Simulation summary

Task: estimate the PBEsol result for orthorhombic Ca2MnO3 [Immm, No. 71] (uniaxial strain ∥ [010]: +3.6%, transverse dimensions constant).
Answer: total magnetic moment per atom 0.00 μ_B/atom

Task: estimate the r2SCAN result for monoclinic Co2F2Na2O3 [C2, No. 5].
Answer: total magnetic moment per atom 0.00 μ_B/atom

Task: estimate the PBEsol result for monoclinic FeNi4Pt [C2/m, No. 12] (+5.4% shear, axes [001] and [010]).
Answer: total magnetic moment per atom 0.94 μ_B/atom

Task: estimate the mBEEF result for rhombohedral Mn2S3 [R-3c, No. 167] (under 3 GPa).
Answer: total magnetic moment per atom 0.00 μ_B/atom

Q: What does AM05 give for SnB2MoO6 [R-3]?
A: The total magnetic moment per atom is 0.20 μ_B/atom.

Task: estimate the HSE06 result for monoclinic MnPd4Pt [C2/m, No. 12] (+1% (001) biaxial strain).
Answer: total magnetic moment per atom 0.14 μ_B/atom

Q: What does PBEsol+U give for tetragonal Cs3MnO4 [I-42m, No. 121] (fixed Cs3ReO4 cell)?
A: The total magnetic moment per atom is 0.25 μ_B/atom.

Task: estimate the LDA result for tetragonal CoCu2Sc3 [P4/mmm, No. 123].
Answer: total magnetic moment per atom 0.01 μ_B/atom